Compound & Space group & Case & Theory & Remark & Result \\
\hline
unsupported 8-cation-layer ZrO₂ (110) slab cleaved from the cubic Fm-3m phase & - & with 2 H2O taken up on each face per 36 Å² cell & r²SCAN+rVV10 & not checked against measurements; the film left that phase as it relaxed, and what it became depends on the search & half the slab's total excess 2D stress along the 5.08 Å lattice vector (tensile positive) -2.40 N/m; excess stress per surface transverse to the 5.08 Å cell edge (positive values tensile) -3.91 N/m; absolute off-diagonal in-plane component of the excess stress tensor per face, with one axis along the 5.08 Å cell edge 0.04 N/m \\
reaction Ir(EtCp)(cod)* + O* → Ir(cyclo[C(CHCH3)CHCHCHCH])(cod)* + OH* on Ir(111) precovered with 5.0 O per nm² & - & 1.61 nm² cell, cod: 1,5-cyclooctadiene & RPBE//rev-vdW-DF2 & the clean surface's cell may differ in width & coverage-induced shift of the transition-state energy from its clean-surface value, both relative to the gas phase 0.21 eV \\
the gas-phase ion-pair formation e⁻ + IrCp(PH3) → Ir(PH3)⁺ + Cp⁻ + e⁻ & - & - & r²SCAN-D4//ωB97X-D3(BJ) & not checked against measurements & thermochemical threshold at 0 K 9.02 eV \\
pentatitanium trisilicide & #193 & single Ti self-diffusion hop by the vacancy mechanism, 3.12 Å jump with fractional vector -0.08, 0.33, 0.25, from the 4d Ti site to the 6g Ti site & DFT-PBEsol & not checked against measurements & migration energy Em 2.29 eV; reverse migration barrier 3.03 eV \\
In-Ga-Zn oxide (amorphous, 3:2:1 metal atomic ratio) & - & O atom (bonded to 1 In, 1 Ga and 1 Zn; to 2 In, 1 Ga and 1 Zn without the defect; 3.35 Å from the defect) at interstitial H (charge -1; as H on metal; nearest metals In at 1.7 Å, Zn at 2.8 Å, In at 3.1 Å, Ga at 3.2 Å and Ga at 3.2 Å) & LAK on r²SCAN geometries & such values missed their lab check; a learned potential made the glass; usually not the lowest form at this charge; the sign means little, as η is near 1 & ¹⁷O QCC (C_Q) -2.97 MHz \\
the transition state of the gas-phase protolysis NbI5 + N2H4 → Nb(NH2NH)I4 + HI & - & singlet path, step 2 of 2 & ωB97X-D3(BJ) & - & imaginary-mode wavenumber (magnitude) 236 1/cm; net charge of the first reactant fragment from Hirshfeld population analysis -0.17 e \\
HfCuSiAs & P4/nmm & r2SCAN structure & PBEsol + Boltzmann transport with a constant mean free path & the same calculation in r2SCAN missed its lab check; so anisotropic that a polycrystal's value can lie far from the mean & 295 K Hall concentration (unsigned, from the mean Hall coefficient) 0.945 ×10²² cm⁻³; Hall mobility per nm of mean free path at 295 K 2.31 cm2/V·s \\
O vacancy near the amorphous SiO₂/amorphous InGaZnO₄ interface (model 2) & - & 0.5 Å into the amorphous InGaZnO4 from interface 1, total charge +1, reaction: H in the O vacancy → the vacancy + H on a nearby anion & r²SCAN + harmonic transition-state theory & one path at one site in one model; only H's modes are counted; no tunnelling; not checked against measurements & forward-rate isotope ratio, H over D, at T = 125 °C 2.6; forward-rate isotope ratio, H over D, at T = 400 °C 1.9; ratio of reverse rate constants for H and D, kr(H)/kr(D), at 125 °C 5.4; ratio of reverse rate constants for H and D, kr(H)/kr(D), at 400 °C 2.8 \\